{"formula": "Sr2Pd4Sb3", "sg": "Cmce", "xc": "r2SCAN meta-GGA", "real relative permittivity (n² − k²) at 633 nm": -2.6, "imaginary part of the dielectric constant at a wavelength of 633 nm": 11}
{"formula": "NiRh3Ge4", "sg": "Pm, no. 6", "xc": "r2SCAN meta-GGA", "real relative permittivity (n² − k²) at 633 nm": 9.0, "imaginary part of the dielectric constant at a wavelength of 633 nm": 21}
{"formula": "Sc2AgZn6", "sg": "P6/mmm, no. 191", "xc": "r2SCAN meta-GGA", "real relative permittivity (n² − k²) at 633 nm": -5.9, "imaginary part of the dielectric constant at a wavelength of 633 nm": 17}
{"formula": "Sr2Cu6Al3", "sg": "R-3c", "xc": "r2SCAN meta-GGA", "real relative permittivity (n² − k²) at 633 nm": -9.3, "imaginary part of the dielectric constant at a wavelength of 633 nm": 18}
{"formula": "Sc3Pt2Zn9", "sg": "Immm, no. 71", "xc": "r2SCAN meta-GGA", "real relative permittivity (n² − k²) at 633 nm": -7.8, "imaginary part of the dielectric constant at a wavelength of 633 nm": 17}
{"formula": "Y3Mg2Pd3In", "sg": "Amm2, no. 38", "xc": "r2SCAN meta-GGA", "real relative permittivity (n² − k²) at 633 nm": -3.5, "imaginary part of the dielectric constant at a wavelength of 633 nm": 16}
{"formula": "Ta2W5Mo5", "sg": "C2/m, no. 12", "xc": "r2SCAN meta-GGA", "real relative permittivity (n² − k²) at 633 nm": -0.26, "imaginary part of the dielectric constant at a wavelength of 633 nm": 27}
{"formula": "TaNiRhPt", "sg": "I-4m2, no. 119", "xc": "r2SCAN meta-GGA", "real relative permittivity (n² − k²) at 633 nm": 13, "imaginary part of the dielectric constant at a wavelength of 633 nm": 20}
{"formula": "Sc3Ir2Ga", "sg": "P4/mmm, no. 123", "xc": "r2SCAN meta-GGA", "real relative permittivity (n² − k²) at 633 nm": -4.7, "imaginary part of the dielectric constant at a wavelength of 633 nm": 19}
{"formula": "Pd8Zn2Si", "sg": "Immm, no. 71", "xc": "r2SCAN meta-GGA", "real relative permittivity (n² − k²) at 633 nm": -9.6, "imaginary part of the dielectric constant at a wavelength of 633 nm": 21}
{"formula": "Ti5Ge3C", "sg": "P63/mcm, no. 193", "xc": "r2SCAN meta-GGA", "real relative permittivity (n² − k²) at 633 nm": 8.0, "imaginary part of the dielectric constant at a wavelength of 633 nm": 22}
{"formula": "HfZr2Al", "sg": "P4/mmm", "xc": "r2SCAN meta-GGA", "real relative permittivity (n² − k²) at 633 nm": -4.0, "imaginary part of the dielectric constant at a wavelength of 633 nm": 23}
{"formula": "CaAu2Bi", "sg": "Fm-3m, no. 225", "xc": "r2SCAN meta-GGA", "real relative permittivity (n² − k²) at 633 nm": -11, "imaginary part of the dielectric constant at a wavelength of 633 nm": 14}
{"formula": "BaAu2In", "sg": "P63/mmc, no. 194", "xc": "r2SCAN meta-GGA", "real relative permittivity (n² − k²) at 633 nm": -5.1, "imaginary part of the dielectric constant at a wavelength of 633 nm": 9.0}
{"formula": "TaRhGe", "sg": "P-6m2, no. 187", "xc": "r2SCAN meta-GGA", "real relative permittivity (n² − k²) at 633 nm": 8.8, "imaginary part of the dielectric constant at a wavelength of 633 nm": 28}
{"formula": "ZrRuRhGa", "sg": "F-43m, no. 216", "xc": "r2SCAN meta-GGA", "real relative permittivity (n² − k²) at 633 nm": 9.1, "imaginary part of the dielectric constant at a wavelength of 633 nm": 24}
{"formula": "Y2Pd5Au5", "sg": "C2/m, no. 12", "xc": "r2SCAN meta-GGA", "real relative permittivity (n² − k²) at 633 nm": -0.19, "imaginary part of the dielectric constant at a wavelength of 633 nm": 19}
{"formula": "Co2Pd", "sg": "P-3m1", "xc": "r2SCAN meta-GGA", "real relative permittivity (n² − k²) at 633 nm": -18, "imaginary part of the dielectric constant at a wavelength of 633 nm": 22}
{"formula": "CaYCu2Ga4", "sg": "Amm2, no. 38", "xc": "r2SCAN meta-GGA", "real relative permittivity (n² − k²) at 633 nm": -2.1, "imaginary part of the dielectric constant at a wavelength of 633 nm": 26}
{"formula": "RuRhSn4", "sg": "I4/mcm, no. 140", "xc": "r2SCAN meta-GGA", "real relative permittivity (n² − k²) at 633 nm": 2.0, "imaginary part of the dielectric constant at a wavelength of 633 nm": 13}
{"formula": "BaAg2InGa", "sg": "Imm2, no. 44", "xc": "r2SCAN meta-GGA", "real relative permittivity (n² − k²) at 633 nm": -8.3, "imaginary part of the dielectric constant at a wavelength of 633 nm": 19}
{"formula": "Zr7Rh3", "sg": "P63mc, no. 186", "xc": "r2SCAN meta-GGA", "real relative permittivity (n² − k²) at 633 nm": -3.4, "imaginary part of the dielectric constant at a wavelength of 633 nm": 23}
{"formula": "SrPd3O6", "sg": "Cmmm, no. 65", "xc": "r2SCAN meta-GGA", "real relative permittivity (n² − k²) at 633 nm": 10, "imaginary part of the dielectric constant at a wavelength of 633 nm": 11}
{"formula": "MgIn12Sn3", "sg": "P4/mmm, no. 123", "xc": "r2SCAN meta-GGA", "real relative permittivity (n² − k²) at 633 nm": -42, "imaginary part of the dielectric constant at a wavelength of 633 nm": 19}
{"formula": "Y2Ag5", "sg": "Ibam, no. 72", "xc": "r2SCAN meta-GGA", "real relative permittivity (n² − k²) at 633 nm": -7.2, "imaginary part of the dielectric constant at a wavelength of 633 nm": 11}
{"formula": "SrCoAl6", "sg": "P4/mmm", "xc": "r2SCAN meta-GGA", "real relative permittivity (n² − k²) at 633 nm": 6.8, "imaginary part of the dielectric constant at a wavelength of 633 nm": 20}
{"formula": "La2Pd4ZnP3", "sg": "P-4m2, no. 115", "xc": "r2SCAN meta-GGA", "real relative permittivity (n² − k²) at 633 nm": 0.81, "imaginary part of the dielectric constant at a wavelength of 633 nm": 13}
{"formula": "Ta3Mn4Ga", "sg": "P4/mmm, no. 123", "xc": "r2SCAN meta-GGA", "real relative permittivity (n² − k²) at 633 nm": 7.5, "imaginary part of the dielectric constant at a wavelength of 633 nm": 29}
{"formula": "Ac2Au4ZnSi3", "sg": "P-4m2", "xc": "r2SCAN meta-GGA", "real relative permittivity (n² − k²) at 633 nm": 3.1, "imaginary part of the dielectric constant at a wavelength of 633 nm": 16}
{"formula": "Nb6SnBi", "sg": "Pm-3, no. 200", "xc": "r2SCAN meta-GGA", "real relative permittivity (n² − k²) at 633 nm": 2.3, "imaginary part of the dielectric constant at a wavelength of 633 nm": 27}
{"formula": "La2IrAgGa", "sg": "P21/m, no. 11", "xc": "r2SCAN meta-GGA", "real relative permittivity (n² − k²) at 633 nm": -1.8, "imaginary part of the dielectric constant at a wavelength of 633 nm": 17}
{"formula": "CaCu4Zn", "sg": "F-43m, no. 216", "xc": "r2SCAN meta-GGA", "real relative permittivity (n² − k²) at 633 nm": -7.3, "imaginary part of the dielectric constant at a wavelength of 633 nm": 20}